Computed values

thallium(I) hexafluoroarsenate (R-3, no. 148) by DD-RSH-CAM -> computed smallest direct gap 8.751 eV
ordered SrAl2Te2.5Se1.5 (P1, no. 1) by mTASK -> mean electron mass 0.39 electron masses
CdAlAsS (R3m, no. 160) by DFT-r2SCAN -> density 4.288 g/cm³, mean distance to the nearest neighbour 2.400 Å, lattice constant a 4.056 Å, lattice constant c 20.09 Å, mean distance from the As site to its 4 nearest neighbours 2.495 Å
Sr4ZnIn (P4/mmm, no. 123), +1.2% uniaxial strain along [001] by SevenNet-0 (machine-learned potential) -> energy relative to the unstrained cell 0.367 meV/atom, uniaxial stress, positive in tension 0.238 GPa
CdSiN2 (I-42d, no. 122), -2.4% biaxial strain in the (001) plane by PET-MAD-S 1.6+D3(BJ) (machine-learned potential) -> volume 11.5 Å³ per atom
ordered Ba0.5Sr0.5Mg2As2 (C2/m, no. 12) by WC -> energy of formation -1.03 eV per atom
InAlAsBi (P-4m2) by PET-MAD-S 1.6 (machine-learned potential) -> shear modulus (Hill average) 24.51 GPa, Young's modulus (Hill average) 63.06 GPa, elastic constant C11 83.89 GPa, elastic constant C12 25.81 GPa, elastic constant C13 38.43 GPa, elastic constant C33 70.09 GPa
ordered Hf0.5Zr0.5SeTe (Cm, no. 8), +3% biaxial strain in the (100) plane, other dimensions held by HSE06+D3(BJ) -> computed band gap 0.37 eV
Ca2PtPd (P4/mmm, no. 123) by DFT (LDA) -> energy of formation -0.77 eV per atom
Hf3RuCN3 (Pm-3m), on the lattice of Hf3ZrCN3 by DFT-r2SCAN (remark: without LO-TO splitting) -> top optical phonon 580 cm⁻¹
Ba2SrPbTe4 (P2/m, no. 10) by DFT-PBEsol (remark: without LO-TO splitting) -> top optical phonon 129 cm⁻¹
Ti2SiC (P4/mmm, no. 123), -1% uniaxial strain along [100] by MS1 -> density of states within about 0.2 eV of the Fermi level 0.151 states/eV per atom, mean Fermi velocity 4.196 10⁵ m/s, energy relative to the unstrained cell 1.137 meV/atom, uniaxial stress, positive in tension -2.470 GPa
KRbAgRhF6 (F-43m, no. 216) by OFR2 (remark: doubtful) -> hole mass (harmonic mean over directions) 6.050 m_e
CdPbSe2 (Pmc21) by r2SCAN+SOC -> energy of formation -0.57 eV per atom
NbW4Mo (C2/m, no. 12) by DFT-PBEsol -> density of states within about 0.2 eV of the Fermi level 0.405 states/eV per atom, shear modulus (Hill average) 133.2 GPa, Young's modulus (Hill average) 346.7 GPa, Poisson's ratio (Hill average) 0.302, longitudinal speed of sound in a polycrystal 5.395 km/s, transverse speed of sound in a polycrystal 2.875 km/s
Fe4Ga3 (I4/mmm, no. 139), on the lattice of Fe4Al3 by BLYP -> density of states within about 0.2 eV of the Fermi level 0.578 states/eV per atom, spin polarisation near the Fermi level -20.77 %, largest spin moment on one atom 2.244 μB